HSE predicts that CuAgCdGeS<sub>2</sub>Se<sub>2</sub> (C2) has a crystal density of 5.177 g cm⁻³, an average nearest-neighbor distance of 2.367 Å, an average nearest-neighbor distance around Cu (CN = 4) of 2.386 Å and an average nearest-neighbor distance around Ag (CN = 4) of 2.590 Å.

r²SCAN predicts that Sc4AsTe2Se2 (C2/m) has a crystal density of 4.998 g cm⁻³, an average nearest-neighbor distance of 2.696 Å, a cell length a of 12.34 Å, a b lattice parameter of 5.742 Å, a lattice parameter c of 8.654 Å and an angle between the a and c axes of the conventional cell of 133.6 °.

HSE gives Na<sub>3</sub>AgAu<sub>2</sub>C<sub>6</sub> (C2/m) a crystal density of 4.727 g cm⁻³, an average nearest-neighbor distance of 1.802 Å, a cell length a of 11.79 Å, a b lattice parameter of 5.354 Å, a lattice parameter c of 7.499 Å and an angle between the a and c axes of the conventional cell of 107.4 °.

r²SCAN gives TiCr<sub>3</sub>C<sub>2</sub>N<sub>2</sub> (C2/m) a crystal density of 6.158 g cm⁻³, an average nearest-neighbor distance of 2.035 Å and an average nearest-neighbor distance around Ti (CN = 6) of 2.096 Å.